{"compound": "α-cristobalite SiO2(101) with 4.9 single silanols per nm²", "system": "band of the umbrella of CH3 bonded to O (2 modes per cell) at the reacting site after the step O-Hf(OMe)3* → O-HfH(OMe)2* + H2C=O (earlier: Hf(OMe)4 monomer binds at O-H and loses OMe as MeOH), 1.6 nm² cell", "method": "rev-vdW-DF2", "remark": "such values missed their lab check in r2SCAN+rVV10; the product may have lower forms", "intensity-weighted average harmonic wavenumber [cm⁻¹]": 1424}